Simulation summary

(1 0 0) cubic Al10V surface (space group Fd-3m), outermost layer half a layer of Al, subsurface 2 Al | r2SCAN | work function 4.26 eV
(1 0 0) tetragonal Pd5MgTe surface (space group P4/mmm), outermost layer MgPd2, subsurface Pd3Te | r2SCAN | work function 4.40 eV
(1 1 0) cubic Ir3Nb surface (space group Pm-3m), outermost layer half a layer of Ir, subsurface NbIr | r2SCAN | work function 4.45 eV
(1 1 0) monoclinic Zr2CO surface (space group C2/c), outermost layer ZrO, subsurface O | r2SCAN | work function 3.25 eV
(1 0 0) tetragonal Al2Pd3Mg surface (space group P4/mmm), outermost layer 3 Pd, subsurface MgAl2 | r2SCAN | work function 4.64 eV
(0 1 0) monoclinic Co3Ge4 surface (space group C2/m), outermost layer Co3Ge4, subsurface Co3Ge4 | r2SCAN | work function 4.58 eV
(1 0 0) tetragonal Mo5W4 surface (space group I4/mmm), outermost layer W2Mo, subsurface W2Mo | r2SCAN | work function 3.97 eV
RuB (space group P-6m2), (0001) surface, ending in Ru over B | r2SCAN | work function 4.20 eV
(0 0 1) tetragonal Sn2Au2Sr surface (space group P4/nmm), outermost layer half a layer of Au, subsurface Sn | r2SCAN | work function 4.57 eV
UPtGe (space group Imm2), (011) surface, ending in Ge over U | r2SCAN | work function 4.11 eV
(0001) hexagonal AlSrGe surface (space group P-6m2), outermost layer AlGe, subsurface Sr | r2SCAN | work function 4.57 eV
(1 0 0) tetragonal Ni2MgLa2 surface (space group P4/mbm), outermost layer Mg, subsurface Ni | r2SCAN | work function 3.26 eV
(1 0 1) tetragonal Mo3Ba4O10 surface (space group I4/mmm), outermost layer Ba, subsurface O | r2SCAN | work function 2.37 eV
Y11Sn10 (space group I4/mmm), (101) surface, ending in 2 Sn over Y | r2SCAN | work function 4.08 eV
(0 0 1) tetragonal Al3Co2Mn surface (space group P4/mmm), outermost layer Mn, subsurface Al | r2SCAN | work function 3.71 eV
(0001) trigonal SnHgSe surface (space group P3m1), outermost layer half a layer of Hg, subsurface Se | r2SCAN+rVV10 | work function 5.37 eV
Hf2AlSi2 (space group Immm), (110) surface, ending in Al over Si | r2SCAN | work function 4.28 eV
(0001) hexagonal GaNb4C3 surface (space group P63/mmc), outermost layer Nb, subsurface C | r2SCAN | work function 4.49 eV
YZnSn2 (space group P4/nmm), (112) surface, ending in Sn over Y2Zn2Sn2 | r2SCAN | work function 4.03 eV
(1 1 1) B1 ThAs surface, outermost layer As, subsurface Th | r2SCAN+rVV10 | work function 6.06 eV
(0 1 0) orthorhombic V6Si5 surface (space group Ibam), outermost layer VSi, subsurface V | r2SCAN | work function 4.19 eV
(11-20) rhombohedral CuSi64 surface (space group R-3m), outermost layer 16 Si, subsurface CuSi16 | r2SCAN | work function 4.95 eV
(1 1 0) tetragonal Al8Fe4Gd surface (space group I4/mmm), outermost layer half a layer of Fe, subsurface 2 Al | r2SCAN | work function 4.20 eV
(1 0 1) tetragonal ReFeSr2O6 surface, outermost layer half a layer of Fe, subsurface O | r2SCAN | work function 3.25 eV